Simulation summary

When tetragonal V$_2$Se$_8$I (space group I422) (+1.5% uniaxial deformation along [110]) is calculated with PET-MAD-S 1.6 (machine-learned potential), the energy relative to the unstrained cell is 0.419 meV/atom and the uniaxial stress, positive in tension is 0.344 GPa.